Computed values

HfB2 (P6/mmm), F bound to the Hf vacancy by DFT-r2SCAN (remark: not checked against measurements) → log10 of the vacancy-to-host-atom ratio at which half of the fluorine is trapped at 100 °C -42.6, log10 of the vacancy-to-host-atom ratio at which half of the fluorine is trapped at 400 °C -24.3, log10 of the vacancy-to-host-atom ratio at which half of the fluorine is trapped at 800 °C -15.8
Os (P63/mmc), vacancy-trapped fluorine by r²SCAN+rVV10 on rescaled r²SCAN geometries (remark: not checked against measurements) → log10 of the vacancy-to-host-atom ratio at which half of the fluorine is trapped at 100 °C -74.4, log10 of the vacancy-to-host-atom ratio at which half of the fluorine is trapped at 400 °C -41.5, log10 of the vacancy-to-host-atom ratio at which half of the fluorine is trapped at 800 °C -26.3